DFT results

scalar-relativistic r2SCAN gives an isolated system of one neutral potassium atom and one neutral platinum atom (lowest-energy electronic solution found) an energy of the next electron configuration found above the lowest (2.2 Å apart) of 0.50 eV.

scalar-relativistic r2SCAN gives an isolated system of one neutral arsenic atom and one neutral lutetium atom (lowest-energy electronic solution found) an energy of the next electron configuration found above the lowest (1.8 Å apart) of 0.49 eV, an energy of the next electron configuration found above the lowest (2 Å apart) of 0.75 eV and an energy of the next electron configuration found above the lowest (2.2 Å apart) of 0.68 eV.

scalar-relativistic r2SCAN predicts that an isolated pair of neutral Co and Ag atoms (lowest electronic state found) has an energy of the next electron configuration found above the lowest (1.6 Å apart) of 0.03 eV, an energy of the next electron configuration found above the lowest (1.8 Å apart) of 0.08 eV and an energy of the next electron configuration found above the lowest (2 Å apart) of 0.04 eV.

scalar-relativistic r2SCAN gives an isolated pair of neutral Ne and Rb atoms (lowest electronic state found) an energy of the next electron configuration found above the lowest (1 Å apart) of 0.78 eV and an energy of the next electron configuration found above the lowest (1.1 Å apart) of 0.92 eV.

scalar-relativistic r2SCAN predicts that an isolated system of one neutral osmium atom and one neutral lead atom (lowest-energy electronic solution found) has an energy of the next electron configuration found above the lowest (2.4 Å apart) of 0.16 eV.

scalar-relativistic r2SCAN predicts that an isolated pair of neutral Sr and Cs atoms (lowest electronic state found) has an energy of the next electron configuration found above the lowest (2 Å apart) of 0.04 eV, an energy of the next electron configuration found above the lowest (2.2 Å apart) of 0.27 eV, an energy of the next electron configuration found above the lowest (2.4 Å apart) of 0.43 eV, an energy of the next electron configuration found above the lowest (2.6 Å apart) of 0.48 eV, an energy of the next electron configuration found above the lowest (2.8 Å apart) of 0.49 eV and an energy of the next electron configuration found above the lowest (3 Å apart) of 0.47 eV.

scalar-relativistic r2SCAN predicts that an isolated pair of neutral Ga and Sr atoms (lowest electronic state found) has an energy of the next electron configuration found above the lowest (1.3 Å apart) of 0.65 eV, an energy of the next electron configuration found above the lowest (1.4 Å apart) of 0.54 eV, an energy of the next electron configuration found above the lowest (1.5 Å apart) of 0.41 eV, an energy of the next electron configuration found above the lowest (1.6 Å apart) of 0.26 eV, an energy of the next electron configuration found above the lowest (1.8 Å apart) of 0.09 eV and an energy of the next electron configuration found above the lowest (2 Å apart) of 0.48 eV.

scalar-relativistic r2SCAN predicts that an isolated system of one neutral cobalt atom and one neutral cesium atom (lowest-energy electronic solution found) has an energy of the next electron configuration found above the lowest (0.4 Å apart) of 0.93 eV, an energy of the next electron configuration found above the lowest (0.5 Å apart) of 0.02 eV, an energy of the next electron configuration found above the lowest (0.6 Å apart) of 0.31 eV, an energy of the next electron configuration found above the lowest (0.7 Å apart) of 0.97 eV, an energy of the next electron configuration found above the lowest (1.6 Å apart) of 0.84 eV and an energy of the next electron configuration found above the lowest (1.8 Å apart) of 0.20 eV.

scalar-relativistic r2SCAN predicts that an isolated pair of neutral F and Sc atoms (lowest electronic state found) has an energy of the next electron configuration found above the lowest (0.35 Å apart) of 0.87 eV, an energy of the next electron configuration found above the lowest (0.4 Å apart) of 0.64 eV, an energy of the next electron configuration found above the lowest (0.5 Å apart) of 0.04 eV, an energy of the next electron configuration found above the lowest (0.6 Å apart) of 0.03 eV, an energy of the next electron configuration found above the lowest (0.7 Å apart) of 0.62 eV and an energy of the next electron configuration found above the lowest (0.8 Å apart) of 0.62 eV.

scalar-relativistic r2SCAN predicts that an isolated system of one neutral vanadium atom and one neutral iodine atom (lowest-energy electronic solution found) has an energy of the next electron configuration found above the lowest (2.2 Å apart) of 0.01 eV.

scalar-relativistic r2SCAN gives an isolated system of one neutral calcium atom and one neutral thallium atom (lowest-energy electronic solution found) an energy of the next electron configuration found above the lowest (0.9 Å apart) of 0.01 eV, an energy of the next electron configuration found above the lowest (1 Å apart) of 0.38 eV, an energy of the next electron configuration found above the lowest (1.1 Å apart) of 0.44 eV, an energy of the next electron configuration found above the lowest (1.2 Å apart) of 0.34 eV, an energy of the next electron configuration found above the lowest (1.3 Å apart) of 0.18 eV and an energy of the next electron configuration found above the lowest (1.4 Å apart) of 0.04 eV.

scalar-relativistic r2SCAN gives an isolated system of one neutral potassium atom and one neutral rubidium atom (lowest-energy electronic solution found) an energy of the next electron configuration found above the lowest (0.35 Å apart) of 0.98 eV, an energy of the next electron configuration found above the lowest (0.9 Å apart) of 0.25 eV, an energy of the next electron configuration found above the lowest (1 Å apart) of 0.40 eV, an energy of the next electron configuration found above the lowest (1.1 Å apart) of 0.08 eV, an energy of the next electron configuration found above the lowest (1.2 Å apart) of 0.25 eV and an energy of the next electron configuration found above the lowest (1.3 Å apart) of 0.65 eV.

scalar-relativistic r2SCAN gives an isolated system of one neutral bromine atom and one neutral platinum atom (lowest-energy electronic solution found) an energy of the next electron configuration found above the lowest (0.35 Å apart) of 0.34 eV, an energy of the next electron configuration found above the lowest (0.4 Å apart) of 0.45 eV, an energy of the next electron configuration found above the lowest (1 Å apart) of 0.17 eV, an energy of the next electron configuration found above the lowest (2 Å apart) of 0.61 eV and an energy of the next electron configuration found above the lowest (2.2 Å apart) of 0.25 eV.

scalar-relativistic r2SCAN predicts that an isolated system of one neutral vanadium atom and one neutral rubidium atom (lowest-energy electronic solution found) has an energy of the next electron configuration found above the lowest (0.25 Å apart) of 0.14 eV, an energy of the next electron configuration found above the lowest (0.3 Å apart) of 0.14 eV, an energy of the next electron configuration found above the lowest (0.35 Å apart) of 0.45 eV, an energy of the next electron configuration found above the lowest (0.4 Å apart) of 0.12 eV, an energy of the next electron configuration found above the lowest (0.45 Å apart) of 0.21 eV and an energy of the next electron configuration found above the lowest (0.5 Å apart) of 0.67 eV.

scalar-relativistic r2SCAN predicts that an isolated system of one neutral palladium atom and one neutral lanthanum atom (lowest-energy electronic solution found) has an energy of the next electron configuration found above the lowest (1 Å apart) of 0.09 eV, an energy of the next electron configuration found above the lowest (1.1 Å apart) of 0.42 eV, an energy of the next electron configuration found above the lowest (1.2 Å apart) of 0.52 eV, an energy of the next electron configuration found above the lowest (1.3 Å apart) of 0.49 eV, an energy of the next electron configuration found above the lowest (1.4 Å apart) of 0.40 eV and an energy of the next electron configuration found above the lowest (1.5 Å apart) of 0.28 eV.

scalar-relativistic r2SCAN predicts that an isolated system of one neutral aluminum atom and one neutral tungsten atom (lowest-energy electronic solution found) has an energy of the next electron configuration found above the lowest (0.9 Å apart) of 0.55 eV, an energy of the next electron configuration found above the lowest (1 Å apart) of 0.75 eV, an energy of the next electron configuration found above the lowest (1.1 Å apart) of 0.07 eV, an energy of the next electron configuration found above the lowest (1.2 Å apart) of 0.72 eV, an energy of the next electron configuration found above the lowest (1.5 Å apart) of 0.60 eV and an energy of the next electron configuration found above the lowest (1.6 Å apart) of 0.18 eV.

scalar-relativistic r2SCAN gives an isolated system of one neutral titanium atom and one neutral yttrium atom (lowest-energy electronic solution found) an energy of the next electron configuration found above the lowest (0.25 Å apart) of 0.08 eV, an energy of the next electron configuration found above the lowest (0.3 Å apart) of 0.01 eV, an energy of the next electron configuration found above the lowest (0.35 Å apart) of 0.18 eV, an energy of the next electron configuration found above the lowest (0.4 Å apart) of 0.84 eV, an energy of the next electron configuration found above the lowest (0.45 Å apart) of 0.92 eV and an energy of the next electron configuration found above the lowest (0.5 Å apart) of 0.14 eV.

scalar-relativistic r2SCAN predicts that an isolated pair of neutral In and Hf atoms (lowest electronic state found) has an energy of the next electron configuration found above the lowest (0.4 Å apart) of 0.15 eV, an energy of the next electron configuration found above the lowest (0.45 Å apart) of 0.54 eV, an energy of the next electron configuration found above the lowest (0.5 Å apart) of 0.44 eV, an energy of the next electron configuration found above the lowest (0.6 Å apart) of 0.02 eV, an energy of the next electron configuration found above the lowest (0.7 Å apart) of 0.51 eV and an energy of the next electron configuration found above the lowest (0.8 Å apart) of 0.16 eV.

scalar-relativistic r2SCAN gives an isolated system of one neutral neon atom and one neutral cobalt atom (lowest-energy electronic solution found) an energy of the next electron configuration found above the lowest (1.3 Å apart) of 0.27 eV, an energy of the next electron configuration found above the lowest (1.4 Å apart) of 0.22 eV, an energy of the next electron configuration found above the lowest (1.5 Å apart) of 0.02 eV, an energy of the next electron configuration found above the lowest (1.6 Å apart) of 0.18 eV, an energy of the next electron configuration found above the lowest (1.8 Å apart) of 0.18 eV and an energy of the next electron configuration found above the lowest (2 Å apart) of 0.11 eV.

scalar-relativistic r2SCAN gives an isolated pair of neutral As atoms (lowest electronic state found) an energy of the next electron configuration found above the lowest (0.45 Å apart) of 0.73 eV, an energy of the next electron configuration found above the lowest (0.5 Å apart) of 0.66 eV, an energy of the next electron configuration found above the lowest (0.6 Å apart) of 0.06 eV and an energy of the next electron configuration found above the lowest (0.7 Å apart) of 0.65 eV.

scalar-relativistic r2SCAN predicts that an isolated system of one neutral chromium atom and one neutral antimony atom (lowest-energy electronic solution found) has an energy of the next electron configuration found above the lowest (1.1 Å apart) of 0.05 eV, an energy of the next electron configuration found above the lowest (1.2 Å apart) of 0.09 eV, an energy of the next electron configuration found above the lowest (1.3 Å apart) of 0.32 eV, an energy of the next electron configuration found above the lowest (1.4 Å apart) of 0.31 eV, an energy of the next electron configuration found above the lowest (1.5 Å apart) of 0.16 eV and an energy of the next electron configuration found above the lowest (1.6 Å apart) of 0.10 eV.

scalar-relativistic r2SCAN gives an isolated system of one neutral boron atom and one neutral sulfur atom (lowest-energy electronic solution found) an energy of the next electron configuration found above the lowest (0.07 Å apart) of 0.03 eV, an energy of the next electron configuration found above the lowest (0.1 Å apart) of 0.41 eV, an energy of the next electron configuration found above the lowest (0.125 Å apart) of 0.84 eV, an energy of the next electron configuration found above the lowest (0.2 Å apart) of 0.48 eV, an energy of the next electron configuration found above the lowest (0.25 Å apart) of 0.41 eV and an energy of the next electron configuration found above the lowest (0.7 Å apart) of 0.14 eV.

scalar-relativistic r2SCAN gives an isolated system of one neutral chromium atom and one neutral xenon atom (lowest-energy electronic solution found) an energy of the next electron configuration found above the lowest (1.3 Å apart) of 0.20 eV, an energy of the next electron configuration found above the lowest (1.8 Å apart) of 0.26 eV, an energy of the next electron configuration found above the lowest (2 Å apart) of 0.27 eV, an energy of the next electron configuration found above the lowest (2.2 Å apart) of 0.58 eV and an energy of the next electron configuration found above the lowest (2.4 Å apart) of 0.79 eV.

scalar-relativistic r2SCAN predicts that an isolated system of one neutral rhodium atom and one neutral silver atom (lowest-energy electronic solution found) has an energy of the next electron configuration found above the lowest (0.45 Å apart) of 0.01 eV, an energy of the next electron configuration found above the lowest (0.5 Å apart) of 0.74 eV, an energy of the next electron configuration found above the lowest (0.6 Å apart) of 0.87 eV, an energy of the next electron configuration found above the lowest (0.7 Å apart) of 0.12 eV, an energy of the next electron configuration found above the lowest (0.8 Å apart) of 0.35 eV and an energy of the next electron configuration found above the lowest (0.9 Å apart) of 0.24 eV.